According to DFT-PBE, a neutral tantalum vacancy in hexagonal TaMoN₂ (P6₃/mmc) (simulation box of 32 atoms) has a mean density of states in a window of roughly ±0.4 eV centred on EF of 0.362 states/eV per atom. According to HSE06@PBE, the (11-20) surface of CsNaCl2 (R-3m) (4.4 Å film) has a calculated band-gap energy of 5.7 eV. At the DFT-PBE level, the (001) surface of rock-salt SnP (Fm-3m) (22.4 Å film) shows a WF of 4.3 eV. At the DFT-r2SCAN level, triclinic AlGa₅As₄Sb₂ (P1) shows a hole effective mass mh* harmonically averaged over directions of 0.117 m_e and an alloy formation enthalpy from the Imm2 parent compounds Al₃As₂Sb and Ga₃As₂Sb of -0.345 meV per atom. At the DFT-PBE level, monoclinic GaAlO₃(001) (11.0 Å thick film) (remark: doubtful: it includes the strain energy of another functional's geometry) shows a surface energy σ of 1.8 J/m². According to PBE+D3(BJ), orthorhombic BAl₂P₂As(100) (Imm2) (7.3 Å thick film) has an IP of 5.6 eV. At the DFT-HSE06 level, Sb substituting for Te (6-fold site) in a sheet of Bi2Te3 (1 in 21) (remark: doubtful) shows a total spin moment per cell of 1 μ_B. At the DFT-r2SCAN level, a titanium dopant on a hafnium site in cubic HfZr₃N₄ (Pm-3m) (sublattice concentration 1/4) shows a lattice constant a of 4.558 Å, an average distance from the dopant site to its 6 nearest neighbors of 2.290 Å and a change in cell volume per atom of -0.718 %.